Simulation summary

monoclinic AgAuICl (Cm)
functional: WC
me*: 0.41 mₑ